Calculated properties

crystal; system; method; remark; log10 of the reaction rate per free site (s⁻¹) from the gas phase at 1 Torr and 100 °C; log10 of the reaction rate per free site (s⁻¹) from the gas phase at 1 Torr and 200 °C; log10 of the reaction rate per free site (s⁻¹) from the gas phase at 1 Torr and 300 °C; log10 of the reaction rate per free site (s⁻¹) from the gas phase at 1 Torr and 400 °C; log10 k for the surface reaction of the adsorbed reactant (k in s⁻¹, 100 °C); log10 k for the surface reaction of the adsorbed reactant (k in s⁻¹, 200 °C)
α-cristobalite SiO2(101) with 4.9 single silanols per nm²; reaction O-H* + Si3H8 → O-SiH2(SiH3)* + SiH4 (first ligand exchange), 1.63 nm² cell; transition-state theory on r²SCAN+rVV10; this method missed its lab check on barriers; -17.5; -13.8; -11.3; -9.5; -12.0; -7.0